## K3O4Pd2 (space group Cmcm)
r2SCAN results
bulk elastic modulus: 43 GPa

## Ag3GeO4 (space group P-1), element: Ag
r2SCAN results
lowest phonon frequency ω_min across Γ (acoustic modes excluded) and the cell-doubling q-points from r2SCAN: 24 cm-1

## Sr2Ge (space group Fm-3m), (331) surface
r2SCAN results
surface formation energy: 0.57 J/m^2

## B4TaY (space group Pbam)
r2SCAN results
volume: 10.9 Å^3/atom